DFT results

ZrTiPd2 (space group P4/mmm) (-1.5% biaxial strain in the (001) plane) was studied in LAK, where its density of states within about 0.2 eV of the Fermi energy equals 0.850 states/eV per atom, its average band velocity magnitude at EF equals 4.000 10⁵ m/s, its E(ε) − E(0) equals 4.709 meV per atom and its average in-plane normal stress (+ tensile, − compressive) equals -2.828 GPa.
Within r2SCAN+SOC, HfPd2In (space group P4/mmm) (+0.8% biaxial strain in the (001) plane) is found to have a density of states within about 0.2 eV of the Fermi energy of 0.476 states/eV per atom, an average band velocity magnitude at EF of 4.197 10⁵ m/s, an E(ε) − E(0) of 1.346 meV per atom and an average in-plane normal stress (+ tensile, − compressive) of 1.500 GPa.
Within HSE06+D3(BJ), IrS₂ (space group R3̄m, no. 166) (remark: doubtful: the average over energy may be far from the value at the Fermi level itself, and can even change the other way) is found to have a density of states within about 0.2 eV of the Fermi energy of 0.685 states/eV per atom.
Within GGA-PBEsol, PdGe₄ (space group Ccce, no. 68) (remark: doubtful) is found to have a density of states within about 0.2 eV of the Fermi energy of 0.325 states/eV per atom.